DFT results

Within DFT-HSE06, O vacancy with added N near the amorphous ZrO2/amorphous Al2O3 interface (in the amorphous Al2O3, 0.1 Å away from interface 1) (remark: one site in one model) is found to have an integrated spin density in charge state +3 of 2 Bohr magnetons, a nearest-neighbor distance of the N atom, to O, charge state +3 of 1.247 angstrom, an IAO partial charge on N (charge state +3) of -0.07 e and a highest Hirshfeld atomic spin density, on N, q = +3 of 1.13 Bohr magnetons.
La on Si's site near the interface of SiO2 on Si3N4 (1.8 Å into the amorphous SiO2 from interface 2, at a site bonded to 1 N + 3 O) was studied in DFT-HSE06 (remark: one site in one model), where its integrated spin density in charge state 0 equals 1 Bohr magnetons, its nearest-neighbor distance of the La atom, to O, charge state 0 equals 2.203 angstrom, its IAO partial charge on La (charge state 0) equals 1.19 e and its highest Hirshfeld atomic spin density, on N, q = 0 equals 0.62 Bohr magnetons.
a •N≡Ga2Al dangling bond with an added H, near the interface of Si3N4 on polar-face Al0.25Ga0.75N (Si3N4/Al0.25Ga0.75N interface 2, nitrogen-polar (000-1) orientation of the Al0.25Ga0.75N, 1.1 Å into the Al0.25Ga0.75N) was studied in DFT-HSE06 (remark: one site in one model), where its integrated spin density in charge state 0 equals 0.00 Bohr magnetons.
Within DFT-HSE06, a Si dangling bond (backed by three N) near the interface of Si3N4 on GaN(1-100) (5.0 Å into the amorphous Si3N4 from interface 2) (remark: one site in one model) is found to have an integrated spin density in charge state 0 of 1 Bohr magnetons, a nearest-neighbor distance of the Si atom, to N, charge state 0 of 1.745 angstrom, an IAO partial charge on Si (charge state 0) of 1.04 e and a highest Hirshfeld atomic spin density, on Si, q = 0 of 0.52 Bohr magnetons.
an N vacancy near the interface of h-BN on monolayer WSe2 (5.1 Å into the h-BN from interface 1, at a site bonded to 3 B) was studied in HSE06+D3(BJ) (remark: one site in one model), where its integrated spin density in charge state +1 equals 0.00 Bohr magnetons and its shortest B–B internuclear distance across the vacancy with defect charge q = +1 equals 2.47 angstrom.
a Zn vacancy with added H near the interface of amorphous Al2O3 on ZnO(11-20) (2.3 Å into the ZnO from interface 1) was studied in DFT-HSE06 (remark: one site in one model), where its integrated spin density in charge state +1 equals 0.00 Bohr magnetons, its nearest-neighbor distance of the H atom, to O, charge state +1 equals 0.971 angstrom and its IAO partial charge on H (charge state +1) equals 0.40 e.
a (V_N + 2H) defect near the interface of SiO2 on the polar surfaces of GaN (SiO2/GaN interface 1, gallium-polar (0001) orientation of the GaN, 1.3 Å into the GaN) was studied in DFT-HSE06 (remark: one site in one model; the passivant doesn't stay bonded at the defect; the defect moves or rebonds away from this site; its depth differs with its charge), where its integrated spin density in charge state +2 equals 1 Bohr magnetons and its highest Hirshfeld atomic spin density, on Ga, q = +2 equals 0.50 Bohr magnetons.
Within DFT-HSE06, a-HfO2/a-Al2O3 interface with a nearby oxygen vacancy (5.0 Å deep in the a-Al2O3 layer measured from interface 1, bonded to 3 Al) (remark: one site in one model) is found to have an integrated spin density in charge state 0 of 0.00 Bohr magnetons and a shortest Al–Al internuclear distance across the vacancy with defect charge q = 0 of 2.82 angstrom.